First-principles data

crystal & case & method & fraction of the surface covered by the molecules' van der Waals spheres & diameter of the widest opening [Å] & mean height of the molecules' top atoms above the surface [Å] \\
\hline
clean (0001) facet of Ru & inhibitor layer of hexafluoroacetylacetone (enol) (bound by Hhfac → C5HO2F6* + ½ H2), 1.57 nm² cell, 0.6 molecules per nm² & r2SCAN+rVV10 & 0.28 & 7.8 & 4.3 \\